DFT results

- ScPt9In2 (P4/mmm): r²SCAN colour CIELAB (L*) 84, colour CIELAB (a*) -1, colour CIELAB (b*) -2, colour CIELAB (C*) 2
- CuSnO(AsO4) (No. 15): r²SCAN colour CIELAB (L*) 41, colour CIELAB (a*) -5, colour CIELAB (b*) 1, colour CIELAB (C*) 5
- antiperovskite tetracobalt nitride: r²SCAN colour CIELAB (L*) 76, colour CIELAB (a*) 6, colour CIELAB (b*) 10, colour CIELAB (C*) 11
- SmRh2Si2 (No. 139): r²SCAN colour CIELAB (L*) 78, colour CIELAB (a*) -4, colour CIELAB (b*) 15, colour CIELAB (C*) 15